Pd4Ga3Ge in R3, neutral v_{Pd} center (next to 5 Ga, 2 Ge and 6 Pd), simulation box of 32 atoms by r²SCAN -> density of states within about 0.4 eV of the Fermi level 0.226 states/eV per atom
Y5InAl2 in Fmmm, neutral In-on-Al antisite, 32-atom cell by r²SCAN -> density of states within about 0.4 eV of the Fermi level 0.904 states/eV per atom
VS2N3Br2 in P-1, neutral Va_{S} center (site 1 of 2), simulation box of 32 atoms by r²SCAN -> calculated widest gap near the Fermi level 0.368 eV, calculated gap between filled and empty levels 0.368 eV
ScIrBi in F-43m, neutral v_{Ir} center, simulation box of 24 atoms by MS0 -> density of states within about 0.4 eV of the Fermi level 0.734 states/eV per atom
Hf3TiSe4Te4 in P3m1, neutral Te vacancy (site 1 of 4), 36-atom cell by r2SCAN+D3(BJ) -> density of states within about 0.4 eV of the Fermi level 0.367 states/eV per atom
LaPdGaAl2 in Imm2 by PET-MAD-S 1.6 (machine-learned potential) -> shear modulus (Hill average) 34.55 GPa, Young's modulus (Hill average) 90.06 GPa, Poisson's ratio (Hill average) 0.303, longitudinal speed of sound in a polycrystal 4.487 km/s, transverse speed of sound in a polycrystal 2.385 km/s, elastic Debye temperature 291.4 K
Cd3ZnSe2Te2 in Pm, S_{Se} center (next to 3 Cd and 1 Zn), 1 of 8 replaced by HSE -> calculated widest gap near the Fermi level 1.339 eV, calculated gap between filled and empty levels 1.339 eV
Nb5Sn in C2/m, Al substituting for Sn, 1 in 4 by vdW-DF2 -> density of states within about 0.4 eV of the Fermi level 0.959 states/eV per atom